Simulation summary

Crystal	Space group	Theory	Average distance between Nb and its 6 nearest neighbours [angstrom]	Average distance between Ta and its 6 nearest neighbours [angstrom]
Ta3NbP4	C2, monoclinic	DFT-r2SCAN	2.536	2.534